LAK on r²SCAN geometries run on a-InZnO (In:Zn = 1:3), O atom (bonded to 1 In and 3 Zn; 2.87 Å from the defect) at an O vacancy holding one H (charge -1; as H on metal; the missing O was bonded to 3 In and 1 Zn; nearest metals In at 1.7 Å, Zn at 2.0 Å, Zn at 2.2 Å, Zn at 2.7 Å and Zn at 3.0 Å) (remark: such values missed their lab check; a learned potential made the glass; it may ionize in a larger cell; metals trap two of the electrons, and in HSE06 such forms are almost never as stable as charge +1) finished: ¹⁷O NMR quadrupolar coupling parameter C_Q = 0.82 MHz